Calculated properties

tetragonal Ni$_{2}$SrAs$_{2}$ (#139), r2SCAN lattice parameters and atomic positions by r²SCAN → ballistic-limit conductance per cross-sectional area, current crossing the (001) plane 0.415 ×10¹⁵ S/m², ballistic-limit conductance per cross-sectional area, current crossing the (100) plane 0.719 ×10¹⁵ S/m², ballistic-limit conductance per cross-sectional area, current crossing the (110) plane 0.706 ×10¹⁵ S/m², ballistic-limit conductance per cross-sectional area, current crossing the (101) plane 0.693 ×10¹⁵ S/m², ballistic-limit conductance per cross-sectional area, current crossing the (111) plane 0.694 ×10¹⁵ S/m²
rock-salt TiN (Fm-3m), r2SCAN structure by GGA-PBEsol → ballistic-limit conductance per cross-sectional area, current crossing the (001) plane 1.12 ×10¹⁵ S/m², ballistic-limit conductance per cross-sectional area, current crossing the (110) plane 1.26 ×10¹⁵ S/m², ballistic-limit conductance per cross-sectional area, current crossing the (111) plane 1.32 ×10¹⁵ S/m²
B19 WIr (Pmma), r2SCAN structure, axes b < a < c by HSE → ballistic-limit conductance per cross-sectional area, current crossing the (111) plane 1.01 ×10¹⁵ S/m²
Ru2Si (Pnma) by TASK (remark: not checked against measurements) → ballistic-limit conductance per cross-sectional area, current crossing the (111) plane 0.641 ×10¹⁵ S/m², ⟨G/A⟩ in the ballistic limit, averaged over all plane normals 0.611 ×10¹⁵ S/m²
orthorhombic SnIrY (#62), r2SCAN cell and atomic positions, with c > a > b by r2SCAN + spin-orbit coupling → ballistic-limit conductance per cross-sectional area, current crossing the (001) plane 0.221 ×10¹⁵ S/m², ballistic-limit conductance per cross-sectional area, current crossing the (100) plane 0.453 ×10¹⁵ S/m², ballistic-limit conductance per cross-sectional area, current crossing the (010) plane 0.418 ×10¹⁵ S/m², ballistic-limit conductance per cross-sectional area, current crossing the (110) plane 0.450 ×10¹⁵ S/m², ballistic-limit conductance per cross-sectional area, current crossing the (101) plane 0.400 ×10¹⁵ S/m², ballistic-limit conductance per cross-sectional area, current crossing the (011) plane 0.380 ×10¹⁵ S/m²
orthorhombic OsZrSi (#62), r2SCAN cell and atomic positions, with c > a > b by LAK (remark: its Fermi surface is small, so slight doping could change this greatly; it has a gap, or nearly one, in some functional, so may be no metal) → ballistic-limit conductance per cross-sectional area, current crossing the (111) plane 0.0289 ×10¹⁵ S/m²
tetragonal Ir$_{2}$LaSi$_{2}$ (#129), r2SCAN lattice parameters and atomic positions by HSE → ballistic-limit conductance per cross-sectional area, current crossing the (001) plane 0.223 ×10¹⁵ S/m², ballistic-limit conductance per cross-sectional area, current crossing the (100) plane 0.568 ×10¹⁵ S/m², ballistic-limit conductance per cross-sectional area, current crossing the (110) plane 0.561 ×10¹⁵ S/m², ballistic-limit conductance per cross-sectional area, current crossing the (101) plane 0.546 ×10¹⁵ S/m², ballistic-limit conductance per cross-sectional area, current crossing the (111) plane 0.548 ×10¹⁵ S/m²
rhombohedral Ir$_{3}$MgSi$_{7}$ (#167), r2SCAN lattice parameters and atomic positions by r²SCAN → ballistic-limit conductance per cross-sectional area, current crossing the (0001) plane 0.270 ×10¹⁵ S/m², ballistic-limit conductance per cross-sectional area, current crossing the (10-10) plane 0.282 ×10¹⁵ S/m², ballistic-limit conductance per cross-sectional area, current crossing the (11-20) plane 0.281 ×10¹⁵ S/m², ballistic-limit conductance per cross-sectional area, current crossing the (10-11) plane 0.286 ×10¹⁵ S/m²
ZrNiSi (Pnma), r2SCAN structure, axes b < a < c by LAK → ballistic-limit conductance per cross-sectional area, current crossing the (001) plane 0.0744 ×10¹⁵ S/m², ballistic-limit conductance per cross-sectional area, current crossing the (100) plane 0.0576 ×10¹⁵ S/m², ballistic-limit conductance per cross-sectional area, current crossing the (010) plane 0.0868 ×10¹⁵ S/m², ballistic-limit conductance per cross-sectional area, current crossing the (110) plane 0.0823 ×10¹⁵ S/m², ballistic-limit conductance per cross-sectional area, current crossing the (101) plane 0.0695 ×10¹⁵ S/m², ballistic-limit conductance per cross-sectional area, current crossing the (011) plane 0.0854 ×10¹⁵ S/m²
C49 HfSi$_{2}$ by RPBE (remark: not checked against measurements) → ballistic-limit conductance per cross-sectional area, current crossing the (111) plane 0.389 ×10¹⁵ S/m², ⟨G/A⟩ in the ballistic limit, averaged over all plane normals 0.350 ×10¹⁵ S/m²
orthorhombic OsMo$_{2}$B$_{2}$ (#58), r2SCAN-relaxed structure, c < a < b by r²SCAN → ballistic-limit conductance per cross-sectional area, current crossing the (111) plane 0.679 ×10¹⁵ S/m²
Pd8In2Se (P4/mmm), r2SCAN structure by HSE → ballistic-limit conductance per cross-sectional area, current crossing the (001) plane 0.195 ×10¹⁵ S/m², ballistic-limit conductance per cross-sectional area, current crossing the (100) plane 0.307 ×10¹⁵ S/m², ballistic-limit conductance per cross-sectional area, current crossing the (110) plane 0.304 ×10¹⁵ S/m², ballistic-limit conductance per cross-sectional area, current crossing the (101) plane 0.302 ×10¹⁵ S/m², ballistic-limit conductance per cross-sectional area, current crossing the (111) plane 0.304 ×10¹⁵ S/m²
HfSb (Cmcm), r2SCAN structure, axes a < b < c by HSE → ballistic-limit conductance per cross-sectional area, current crossing the (111) plane 0.272 ×10¹⁵ S/m²
hcp Ca, r2SCAN lattice parameters and atomic positions by HSE → ballistic-limit conductance per cross-sectional area, current crossing the (0001) plane 0.540 ×10¹⁵ S/m², ballistic-limit conductance per cross-sectional area, current crossing the (10-10) plane 0.499 ×10¹⁵ S/m², ballistic-limit conductance per cross-sectional area, current crossing the (11-20) plane 0.502 ×10¹⁵ S/m², ballistic-limit conductance per cross-sectional area, current crossing the (10-11) plane 0.521 ×10¹⁵ S/m²
hexagonal ZnLi$_{2}$Si (#194), r2SCAN lattice parameters and atomic positions by HSE → ballistic-limit conductance per cross-sectional area, current crossing the (0001) plane 0.0668 ×10¹⁵ S/m², ballistic-limit conductance per cross-sectional area, current crossing the (10-10) plane 0.183 ×10¹⁵ S/m², ballistic-limit conductance per cross-sectional area, current crossing the (11-20) plane 0.183 ×10¹⁵ S/m², ballistic-limit conductance per cross-sectional area, current crossing the (10-11) plane 0.172 ×10¹⁵ S/m²
Ti5Si3 (P63/mcm) by r2SCAN + spin-orbit coupling (remark: not checked against measurements) → ballistic-limit conductance per cross-sectional area, current crossing the (0001) plane 0.397 ×10¹⁵ S/m², ballistic-limit conductance per cross-sectional area, current crossing the (10-10) plane 0.281 ×10¹⁵ S/m², ballistic-limit conductance per cross-sectional area, current crossing the (11-20) plane 0.280 ×10¹⁵ S/m², ballistic-limit conductance per cross-sectional area, current crossing the (10-11) plane 0.375 ×10¹⁵ S/m², ⟨G/A⟩ in the ballistic limit, averaged over all plane normals 0.340 ×10¹⁵ S/m²
hexagonal Al$_{3}$Pd$_{2}$Ca (#191), r2SCAN lattice parameters and atomic positions by r²SCAN → ballistic-limit conductance per cross-sectional area, current crossing the (0001) plane 0.485 ×10¹⁵ S/m², ballistic-limit conductance per cross-sectional area, current crossing the (10-10) plane 0.360 ×10¹⁵ S/m², ballistic-limit conductance per cross-sectional area, current crossing the (11-20) plane 0.353 ×10¹⁵ S/m², ballistic-limit conductance per cross-sectional area, current crossing the (10-11) plane 0.491 ×10¹⁵ S/m²
AuCu3-type Pd$_{3}$La, r2SCAN lattice parameters and atomic positions by r2SCAN + spin-orbit coupling → ballistic-limit conductance per cross-sectional area, current crossing the (001) plane 0.355 ×10¹⁵ S/m², ballistic-limit conductance per cross-sectional area, current crossing the (110) plane 0.394 ×10¹⁵ S/m², ballistic-limit conductance per cross-sectional area, current crossing the (111) plane 0.419 ×10¹⁵ S/m²
hexagonal Bi$_{2}$CuZr$_{6}$ (#189), r2SCAN lattice parameters and atomic positions by r2SCAN + spin-orbit coupling → ballistic-limit conductance per cross-sectional area, current crossing the (0001) plane 0.627 ×10¹⁵ S/m², ballistic-limit conductance per cross-sectional area, current crossing the (10-10) plane 0.198 ×10¹⁵ S/m², ballistic-limit conductance per cross-sectional area, current crossing the (11-20) plane 0.197 ×10¹⁵ S/m², ballistic-limit conductance per cross-sectional area, current crossing the (10-11) plane 0.559 ×10¹⁵ S/m²
hexagonal AuLaSb (#194), r2SCAN lattice parameters and atomic positions by HSE (remark: without dispersion, so weakly bound layers or chains may lie too far apart; its Fermi surface is small, so slight doping could change this greatly; this method found a gap on its coarse mesh, which may be false) → ballistic-limit conductance per cross-sectional area, current crossing the (0001) plane 0.0115 ×10¹⁵ S/m², ballistic-limit conductance per cross-sectional area, current crossing the (10-10) plane 0.0169 ×10¹⁵ S/m², ballistic-limit conductance per cross-sectional area, current crossing the (11-20) plane 0.0169 ×10¹⁵ S/m², ballistic-limit conductance per cross-sectional area, current crossing the (10-11) plane 0.0168 ×10¹⁵ S/m²
orthorhombic Pd$_{5}$Ba$_{2}$Ge$_{4}$ (#64), r2SCAN-relaxed structure, c < a < b by LAK → ballistic-limit conductance per cross-sectional area, current crossing the (001) plane 0.313 ×10¹⁵ S/m², ballistic-limit conductance per cross-sectional area, current crossing the (100) plane 0.249 ×10¹⁵ S/m², ballistic-limit conductance per cross-sectional area, current crossing the (010) plane 0.202 ×10¹⁵ S/m², ballistic-limit conductance per cross-sectional area, current crossing the (110) plane 0.234 ×10¹⁵ S/m², ballistic-limit conductance per cross-sectional area, current crossing the (101) plane 0.307 ×10¹⁵ S/m², ballistic-limit conductance per cross-sectional area, current crossing the (011) plane 0.296 ×10¹⁵ S/m²
L12 Rh$_{3}$V by RPBE (remark: not checked against measurements) → ballistic-limit conductance per cross-sectional area, current crossing the (001) plane 0.835 ×10¹⁵ S/m², ballistic-limit conductance per cross-sectional area, current crossing the (110) plane 0.781 ×10¹⁵ S/m², ballistic-limit conductance per cross-sectional area, current crossing the (111) plane 0.797 ×10¹⁵ S/m², ⟨G/A⟩ in the ballistic limit, averaged over all plane normals 0.803 ×10¹⁵ S/m²
orthorhombic WGe$_{2}$ (#62), r2SCAN cell and atomic positions, with c > a > b by r2SCAN + spin-orbit coupling → ballistic-limit conductance per cross-sectional area, current crossing the (111) plane 0.0962 ×10¹⁵ S/m²
rhombohedral Ni$_{3}$C (#167), r2SCAN lattice parameters and atomic positions by LAK → ballistic-limit conductance per cross-sectional area, current crossing the (0001) plane 0.757 ×10¹⁵ S/m², ballistic-limit conductance per cross-sectional area, current crossing the (10-10) plane 0.632 ×10¹⁵ S/m², ballistic-limit conductance per cross-sectional area, current crossing the (11-20) plane 0.628 ×10¹⁵ S/m², ballistic-limit conductance per cross-sectional area, current crossing the (10-11) plane 0.664 ×10¹⁵ S/m²